Simulation summary

| Crystal | Symmetry | Case | Method | Remark | top zone-centre optical mode [1/cm] |
|---|---|---|---|---|---|
| Ba2HFI2 | P-4m2 | [110] axis strained uniaxially by -0.8% | r²SCAN | without LO-TO splitting | 779 |